Calculated properties

| compound | case | functional | remark | result |
|---|---|---|---|---|
| amorphous In-Ga oxide (In:Ga = 3:1) | In atom (bonded to 5 O at 2.04 to 2.25 Å) (the higher in coupling of 2 such), defect-free, quenched sample 1 | LAK on r²SCAN geometries | such values missed their lab check, which had only other elements; a learned potential made the glass | ¹¹⁵In NQCC (C_Q) 238 MHz |
| amorphous phase of In-Ga-Zn-O with 3:1:2 cation stoichiometry | In atom (bonded to 6 O; 3.67 Å from the defect) at interstitial H (charge -1; as H on metal; nearest metals In at 1.8 Å, Ga at 2.2 Å, Zn at 2.3 Å, In at 3.1 Å and In at 3.3 Å) | LAK on r²SCAN geometries | such values missed their lab check, which had only other elements; a learned potential made the glass; usually not the lowest form at this charge; the sign means little, as η is near 1 | ¹¹⁵In NQCC (C_Q) 192 MHz |
| amorphous InGaZnO4 | In atom (bonded to 6 O at 2.10 to 2.39 Å), defect-free, quenched sample 2 | r²SCAN with semicore states | such values missed their lab check, which had only other elements; a learned potential made the glass | ¹¹⁵In NQCC (C_Q) -169 MHz |
| amorphous phase of In-Ga-Zn-O with 2:2:1 cation stoichiometry | In atom (bonded to 6 O; 2.63 Å from the defect) at interstitial H (charge -1; as a hydroxyl; nearest metals In at 2.6 Å, In at 2.8 Å, In at 2.9 Å, Ga at 3.0 Å and In at 3.1 Å) | LAK on r²SCAN geometries | such values missed their lab check, which had only other elements; a learned potential made the glass; the structure isn't a minimum in HSE06; metals trap two of the electrons, and in HSE06 such forms are almost never as stable as charge +1; includes a lasting rearrangement of the glass | ¹¹⁵In NQCC (C_Q) 225 MHz |
| amorphous phase of In-Ga-Zn-O with 1:1:4 cation stoichiometry | In atom (bonded to 6 O; 3.61 Å from the defect) at interstitial H (charge -1; as H on metal; nearest metals In at 1.8 Å, In at 2.0 Å, Zn at 3.0 Å, Zn at 3.0 Å and Zn at 3.2 Å) | HSE06 on r²SCAN geometries | such values missed their lab check, which had only other elements; a learned potential made the glass; usually not the lowest form at this charge; includes a lasting rearrangement of the glass | ¹¹⁵In NQCC (C_Q) 277 MHz |
| amorphous phase of In-Ga-Zn-O with 2:1:1 cation stoichiometry | In atom (bonded to 5 O; 3.95 Å from the defect) at an O vacancy holding two H (charge 0; as two H on metals; the missing O was bonded to 2 Ga and 1 Zn; nearest metals Ga at 1.9 Å, Zn at 1.9 Å, Ga at 2.2 Å, Ga at 2.8 Å and In at 3.6 Å) | r²SCAN | such values missed their lab check, which had only other elements; a learned potential made the glass; includes a lasting rearrangement of the glass | ¹¹⁵In NQCC (C_Q) 138 MHz; electric-field-gradient (EFG) asymmetry η 0.70 |
| amorphous phase of In-Ga-Zn-O with 10:1:1 cation stoichiometry | In atom (bonded to 5 O; 2.64 Å from the defect) at interstitial H (charge +1; as a hydroxyl; nearest metals In at 2.6 Å, In at 2.7 Å, In at 2.8 Å, Ga at 3.0 Å and In at 3.2 Å) | LAK on r²SCAN geometries | such values missed their lab check, which had only other elements; a learned potential made the glass | ¹¹⁵In NQCC (C_Q) 228 MHz |
| amorphous phase of In-Ga-Zn-O with 1:1:2 cation stoichiometry | In atom (with a share of the trapped electrons; neighbours O at 2.10, 2.10, 2.12 and 2.13 Å; nearest metal In at 2.93 Å; 2.44 Å from the defect) at an O vacancy (charge 0; the missing O was bonded to 2 In and 1 Ga; nearest metals In at 2.0 Å, In at 2.4 Å, Ga at 2.6 Å, Zn at 3.1 Å and In at 3.8 Å) | r²SCAN | such values missed their lab check, which had only other elements; a learned potential made the glass | ¹¹⁵In NQCC (C_Q) 92 MHz; electric-field-gradient (EFG) asymmetry η 0.28 |
| amorphous In2O3 | In atom (bonded to 5 O; to 6 O without the defect; 3.91 Å from the defect) at interstitial H (charge -1; as a hydroxyl; nearest metals In at 2.6 Å, In at 2.7 Å, In at 2.8 Å, In at 2.9 Å and In at 2.9 Å) | HSE06 on r²SCAN geometries | such values missed their lab check, which had only other elements; a learned potential made the glass; it may ionize in a larger cell; metals trap two of the electrons, and in HSE06 such forms are almost never as stable as charge +1; includes a lasting rearrangement of the glass | ¹¹⁵In NQCC (C_Q) 152 MHz |
| amorphous In-Ga-Zn oxide (In:Ga:Zn = 3:1:1) | In atom (bonded to 5 O; 3.74 Å from the defect) at an O vacancy holding one H (charge -1; as H on metal; the missing O was bonded to 2 In and 1 Zn; nearest metals Ga at 1.1 Å, Zn at 1.8 Å, Zn at 2.0 Å, In at 3.3 Å and Zn at 3.4 Å) | r²SCAN | such values missed their lab check, which had only other elements; a learned potential made the glass; it may ionize in a larger cell; metals trap two of the electrons, and in HSE06 such forms are almost never as stable as charge +1 | ¹¹⁵In NQCC (C_Q) 307 MHz; electric-field-gradient (EFG) asymmetry η 0.54 |
| amorphous phase of In-Ga-Zn-O with 5:1:3 cation stoichiometry | In atom (bonded to 6 O; 2.51 Å from the defect) at interstitial H (charge +1; as a hydroxyl; nearest metals In at 2.3 Å, In at 2.5 Å, In at 2.6 Å, Ga at 2.6 Å and In at 3.2 Å) | r²SCAN | such values missed their lab check, which had only other elements; a learned potential made the glass | ¹¹⁵In NQCC (C_Q) 185 MHz; electric-field-gradient (EFG) asymmetry η 0.67 |
| amorphous In-Zn oxide (In:Zn = 1:1) | In atom (bonded to 6 O; 3.12 Å from the defect) at interstitial H (charge -1; as H on metal; nearest metals Zn at 1.7 Å, Zn at 1.8 Å, In at 2.8 Å, Zn at 2.9 Å and Zn at 3.1 Å) | LAK on r²SCAN geometries | such values missed their lab check, which had only other elements; a learned potential made the glass; usually not the lowest form at this charge | ¹¹⁵In NQCC (C_Q) 226 MHz |
| amorphous In-Ga mixed oxide with a molar In-to-Ga ratio of 1:2 | In atom (bonded to 5 O; 2.67 Å from the defect) at an O vacancy holding one H (charge -1; as H on metal; the missing O was bonded to 2 In and 2 Ga; nearest metals Ga at 1.9 Å, Ga at 2.4 Å, In at 2.5 Å, In at 2.6 Å and In at 2.7 Å) | HSE06 on r²SCAN geometries | such values missed their lab check, which had only other elements; a learned potential made the glass; metals trap two of the electrons, and in HSE06 such forms are almost never as stable as charge +1 | ¹¹⁵In NQCC (C_Q) 499 MHz |
| amorphous In-Ga mixed oxide with a molar In-to-Ga ratio of 1:1 | In atom (bonded to 5 O; 3.31 Å from the defect) at interstitial H (charge -1; as a hydroxyl; nearest metals In at 2.7 Å, In at 2.7 Å, Ga at 2.9 Å, In at 3.0 Å and In at 3.0 Å) | r²SCAN | such values missed their lab check, which had only other elements; a learned potential made the glass; metals trap two of the electrons, and in HSE06 such forms are almost never as stable as charge +1 | ¹¹⁵In NQCC (C_Q) 177 MHz; electric-field-gradient (EFG) asymmetry η 0.64 |
| amorphous phase of In-Ga-Zn-O with 2:3:1 cation stoichiometry | In atom (bonded to 5 O and 1 H; to 6 O without the defect; 1.80 Å from the defect) at an O vacancy holding two H (charge 0; as two H on metals; the missing O was bonded to 2 In, 1 Ga and 1 Zn; nearest metals In at 1.8 Å, Ga at 2.1 Å, Zn at 2.4 Å, In at 2.4 Å and In at 3.4 Å) | r²SCAN | such values missed their lab check, which had only other elements; a learned potential made the glass | ¹¹⁵In NQCC (C_Q) 197 MHz; electric-field-gradient (EFG) asymmetry η 0.69 |
| amorphous In-Ga-Zn oxide (In:Ga:Zn = 4:2:3) | In atom (with a share of the trapped electrons; neighbours O at 2.07, 2.09, 2.13 and 2.61 Å; nearest metal In at 2.75 Å; 3.02 Å from the defect) at interstitial H (charge -1; as a hydroxyl; nearest metals In at 2.6 Å, In at 2.7 Å, In at 3.0 Å, Zn at 3.0 Å and In at 3.2 Å) | r²SCAN | such values missed their lab check, which had only other elements; a learned potential made the glass; metals trap two of the electrons, and in HSE06 such forms are almost never as stable as charge +1; the sign means little, as η is near 1 | ¹¹⁵In NQCC (C_Q) -183 MHz; electric-field-gradient (EFG) asymmetry η 0.97 |